Calculated properties

At the PBEsol level, Cu₂AlSi in Fm3̄m shows a V/N of 13 Å^3/atom.
According to PBEsol, Be₂Zn₃S₄Se in I4̄m2 has a formation energy from the elements of -0.9 eV atom⁻¹.
At the WC level, Hg₇Cu in Fmmm (remark: doubtful: it relaxed to a cell whose proportions differ from the given one's by over 8%) shows a V/N of 20 Å^3/atom.
At the LDA level, BaRhCoAs₂ in F222 shows a V/N of 19 Å^3/atom.
At the TM level, Au₄SiP in R3̄m shows a V/N of 18 Å^3/atom.
At the PBEsol level, Be3MgS3Se in P3m1 shows a formation energy from the elements of -1.0 eV atom⁻¹.
According to PBEsol, Ta3B4 in Immm has an EPC constant λ of 0.339 and a conduction-electron mean free path at room temperature of 12.17 nm.
At the LDA level, Pt3Cu2 in R-3m (at 8 GPa) shows a D(E) averaged from about 0.2 eV below to about 0.2 eV above EF of 0.817 states/eV per atom.
At the MN15-L level, In4NPAs2 in P3m1 shows a D(E) averaged from about 0.2 eV below to about 0.2 eV above EF of 0.085 states/eV per atom.
At the PET-OMat-S (machine-learned potential) level, Ga5P3Sb2 in I-4m2 shows a lowest zone-center optical phonon frequency (negative if imaginary) of 45.94 cm⁻¹, a mean phonon thermal conductivity κph at a temperature of 300 K of 11.86 W/m-K, a basal-plane (⊥ c) lattice thermal conductivity at room temperature of 14.27 W/m-K and a Tr(κL)/3 at room temperature with zero isotopic mass variance of 12.07 W/m-K.
According to r2SCAN, CsK₃NaH₅ in Cm has a theoretical band-gap energy of 3.2 eV.
According to r2SCAN, K₂NaLiSe₂ in P4̄m2 has a mean phonon thermal conductivity κph at a temperature of 300 K of 1.403 W/m-K, a basal-plane (⊥ c) lattice thermal conductivity at room temperature of 1.532 W/m-K, a c-axis κ_lat at room temperature of 1.145 W/m-K and a Tr(κL)/3 at room temperature with zero isotopic mass variance of 1.415 W/m-K.
According to rMS-RPBEl, HfTaSi₂C₄ in P3m1 has a D(E) averaged from about 0.2 eV below to about 0.2 eV above EF of 0.372 states/eV per atom.
According to HSE06, CoNiCuSn2 in P3m1 (on the lattice of CoNiCuAl2) has a lowest zone-center optical phonon frequency (negative if imaginary) of 142.4 cm⁻¹.
According to OFR2, BaLuB₂O₆ in R3̄ has a theoretical band-gap energy of 0.0 eV.
At the LDA level, ScPdAs in F4̄3m (remark: without LO-TO splitting) shows a maximum zone-center phonon frequency (no LO-TO splitting) of 243 cm⁻¹.
According to PET-OMAD-S (machine-learned potential), Ga2AlInP4 in Cm has a V/N of 22 Å^3/atom.
According to r2SCAN, B₃PAsSb in Cm (under uniaxial strain of +1.6% in the [100] direction) has a lowest zone-center optical phonon frequency (negative if imaginary) of 155.7 cm⁻¹, a mean phonon thermal conductivity κph at a temperature of 300 K of 139.5 W/m-K and a Tr(κL)/3 at room temperature with zero isotopic mass variance of 161.3 W/m-K.
At the r2SCAN+rVV10 level, NiPtF₆ in R3̄ (ε_biax = +0.75% in the (101̄0) plane) shows a magnetic moment of 0.2 μB per atom. As measured, unstrained NiPtF6 (LiSbF6 type, R-3) has a saturation moment per atom of 0.136 μB (4.2 K, magnetization vs 1/H).
At the PET-OMAD-S (machine-learned potential) level, Hf₃Pd₃CuAu₂In₃ in Imm2 shows a formation energy from the elements of -0.5 eV atom⁻¹.
At the PBEsol level, V₃Ge₂Sn in P3m1 (remark: doubtful) shows a formation energy from the elements of 0.4 eV atom⁻¹.
At the PBEsol level, Ti2VB6 in P6/mmm shows a formation energy from the elements of -1.0 eV atom⁻¹.
According to r2SCAN, MoSi5C6 in P3m1 (remark: without LO-TO splitting) has a maximum zone-center phonon frequency (no LO-TO splitting) of 905 cm⁻¹.
According to HSE06, Ge₂BiGaSe₅ in Cm has a theoretical lowest direct bandgap of 1.369 eV and a hole conductivity effective mass (directional harmonic mean) of 0.509 m0.